First-principles data

Crystal & Theory & Remark & Density ρ of the insulating film [g/cm³] & Optical dielectric constant of the insulator \\
\hline
amorphous La$_{0.7}$Si$_{0.3}$O$_{1.65}$/GaN interface & r2SCAN & a learned potential made the glass & 5.313 & 3.626 \\